First-principles data

1. single adatom of Ti at a step of type A (square microfacet) on Ag(111): transition-state theory on RPBE with r2SCAN+rVV10's prefactor (remark: the same calculation in r2SCAN+rVV10 missed its lab check on barriers; the adatom is metastable, as it's lower once it enters or rearranges the surface; the prefactor is assumed, and may be tenfold off; only a scale, as the barrier is under 3 kT) push-out rate per path for descending the step at 25 °C 4.4e+11 s⁻¹, push-out rate per path for descending the step at 100 °C 5.8e+11 s⁻¹, push-out rate per path for descending the step at 250 °C 8e+11 s⁻¹, push-out rate per path for descending the step at 400 °C 9.5e+11 s⁻¹
2. single Sn adatom at a close-packed step of Pt(100): transition-state theory on RPBE with r2SCAN+rVV10's prefactor (remark: the same calculation in r2SCAN+rVV10 missed its lab check on barriers; the prefactor is assumed, and may be tenfold off) push-out rate per path for descending the step at 25 °C 0.0016 s⁻¹, push-out rate per path for descending the step at 100 °C 1.9 s⁻¹, push-out rate per path for descending the step at 250 °C 5600 s⁻¹, push-out rate per path for descending the step at 400 °C 480000 s⁻¹
3. single Pd adatom at a close-packed step of V(110): transition-state theory on PBEsol (remark: the same calculation in r2SCAN+rVV10 missed its lab check on barriers; the prefactor is assumed, and may be tenfold off) push-out rate per path for descending the step at 25 °C 8800 s⁻¹, push-out rate per path for descending the step at 100 °C 400000 s⁻¹, push-out rate per path for descending the step at 250 °C 3.2e+07 s⁻¹, push-out rate per path for descending the step at 400 °C 3.6e+08 s⁻¹
4. single adatom of Fe at a step of type A (square microfacet) on Pd(111): transition-state theory on PBEsol (remark: the same calculation in r2SCAN+rVV10 missed its lab check on barriers; the adatom is metastable, as it's lower once it enters or rearranges the surface; the prefactor is assumed, and may be tenfold off; only a scale, as the barrier is under 3 kT) push-out rate per path for descending the step at 250 °C 2.5e+11 s⁻¹, push-out rate per path for descending the step at 400 °C 4.4e+11 s⁻¹